First-principles data

Compound; Symmetry; System; Functional; Remark; Result
Pt(111) (clean surface); -; inhibitor layer of butylphosphonic acid (bound by BuPO3H2 → PC4H10O3* + ½ H2), in-plane cell area 1.67 nm²; optB88-vdW//r2SCAN+rVV10; "r2SCAN+rVV10 missed its lab check on layers' densities and losses; the full layer is bonded otherwise than a lone molecule"; maximum coverage before sites run out or added molecules gain over 0.6 eV less than the first 4.8 molecules per nm²
oxygen interstitial (O_i) in amorphous In-Ga oxide with In:Ga = 1:1; -; site mean, EF set to the CBM, μ = ½E(O₂); HISS; "a learned potential made the glass; not checked against measurements, and a related check on crystals missed"; "formation energy in charge state 0 1.03 eV; formation energy in charge state -2 -1.59 eV"
a-SiO₂ with a surface OH coverage of 4.1 per nm²; -; "MoO2Cl2 adsorbed on a full inhibitor layer of pyridine (bound by pyridine → pyridine*; 2.1 per nm²), less one molecule per cell,, 1.45 nm² supercell, gas pressure 10 Pa"; transition-state theory on r2SCAN+rVV10; "not checked against measurements; one patch of a glass that a learned potential made; the slab has a lower form; with estimated vibrations"; log10 θeq of the intact molecule at 400 °C, neglecting reactions -6.0
cubic InP (indium phosphide); F4̄3m; constant hydrostatic P = 4 GPa, tension ∥ [100], other σij relaxed, σ and ε referenced to the state under P alone; r2SCAN; -; "true tensile stress σ at ε = 15% 11.8 GPa; true tensile stress σ at ε = 17.5% 14.1 GPa; true tensile stress σ at ε = 20% 16.3 GPa; true tensile stress σ at ε = 22.5% 18.4 GPa; true tensile stress σ at ε = 25% 20.2 GPa"
Si₃N₄ glass; -; reaction Si-N + HCl → Si-Cl + H-N of one molecule with one Si-N bond, bond selected as typical, Si–N distance 1.68 Å, first shell of 4 N for the attacked Si and 3 Si for the leaving N, Si–N–Si angles involving the bond 126°, 137°; r2SCAN+rVV10; "a learned potential made the glass; other bonds change too; the molecule splits at another bond first; the attacked bond doesn't fully break"; ΔZPE of reaction (vs. free molecule + bare glass) 0.19 eV
CH₃NCH adspecies on the Si termination of NbSi₂(101̄2); -; -; optB88-vdW//rev-vdW-DF2; the same calculation in rev-vdW-DF2 missed its lab check; formation energy relative to CH₄(g), NH₃(g) and H₂(g) 1.57 eV
isolated slab with 12 metal-atom layers built from bulk ferroelectric Pca21 HfO₂ in the (101) orientation; -; polar c axis, bare surfaces; one-shot HSE06 on r2SCAN+rVV10 orbitals and geometries; "not checked against measurements; it may have no barrier to the lower form; only metastable; the k-mesh can miss a band edge"; "E_vac − E_CBM(bulk) at the positive polar face -0.71 eV; electron affinity (EA) based on the bulk conduction band edge, on the face with negative polarisation charge 3.39 eV"
wurtzite AlN with Mg on 12.5% of the cation sites and Zr on 12.5% of the cation sites, with the dopants filling whole columns along c; -; stress-free, Al36Mg6Zr6N48 cell; r2SCAN+rVV10; -; "effective coordination number of N 3.8; d_mean(N), bond length 1.928 Å"
Mg + Ag system (two neutral atoms in free space); -; lowest-energy spin-unrestricted solution found; scalar-relativistic r2SCAN; spin-contaminated, so the true ground state's may differ; "net number of unpaired spins at a separation of 1 Å 1; net number of unpaired spins at a separation of 1.1 Å 1"
cubic intermetallic YMgCu₄; F4̄3m; -; r2SCAN+SOC; not checked against measurements; ρ₀λ product (constant mean free path approximation) 13.2 ×10⁻¹⁶ Ω m²
reaction MoCp(CO)2* → MoCp(CO)* + CO* on Mo(111); -; -; r2SCAN+rVV10//rev-vdW-DF2; "the same calculation in rev-vdW-DF2 missed its lab check; the saddle has no imaginary mode on a rigid slab"; transition-state energy relative to the adsorbed reactant 0.33 eV
the reaction MoO2Cl2* → MoOCl2* + O* on Si-terminated hexagonal MoSi2(10-11); -; -; harmonic transition-state theory on optB88-vdW//rev-vdW-DF2; "the same calculation in rev-vdW-DF2 missed its lab check on barriers; the barrier may be too low, as DFT didn't follow the whole path"; "log10(kf/s⁻¹) at 200 °C 2.5; log10(kf/s⁻¹) at 300 °C 4.3; log10(kf/s⁻¹) at 400 °C 5.6; log10 of the reverse rate constant in s⁻¹ at 300 °C, per site at unit coverages -0.1; log₁₀ of the surface reaction probability per collision from the gas phase at 300 °C 0.0"